Simulation summary

| Formula | Space group | Case | Functional | Result |
|---|---|---|---|---|
| HfV3O9 | P21/c | - | r2SCANh | E_f -2.8 eV per atom |
| NiAsS | P213 | (100) face | RPBE | E_ad of N using RPBE 1.95 eV |